Calculated properties

compound, symmetry, case, theory, calculated E_g [eV]
zirconium vanadium antimonide (ZrVSb), I4/mmm, -, HSE12s, 0.00
scandium rubidium copper oxide (Sc3RbCu2O6), C2/m, -, WC, 2.37
CdCl8HgPdRb2, Cm, -, HSE06 hybrid DFT, 3.35
intermetallic CoNiSn2, P-3m1, -, HSE03+SOC, 0.00
intermetallic ZrInAl2, I-4m2, -, HISS, 0.00
magnesium cadmium zinc selenide (MgCdZnSe3), R3m, -, evGW0@PBEsol, 2.20
intermetallic Nb3WAl2, P4/mmm, -, r²SCAN-L, 0.00
titanium platinum aluminum antimonide (Ti2Pt2AlSb), I-42d, -, PBEsol+DMFT, 0.71
niobium selenide (Nb3Se), Pm-3n, -, HSE06 hybrid DFT, 0.00
NaBaSeF, P4/nmm, -, optB88-vdW, 2.79
magnesium zinc sulfide (MgZnS2), P-4m2, +2% biaxial strain in the (001) plane, DD-r²SCANH, 4.33
ScSiTe3, P-31m, -, QSGW, 1.64